When Ba7H12Br2 in P-6 is calculated with r2SCAN, the energy separation between the two highest valence bands is 0.00 eV.
We ran r²SCAN+rVV10 on BaGeP2 in C2/c and found that its energy separation between the two highest valence bands is 0.00 eV.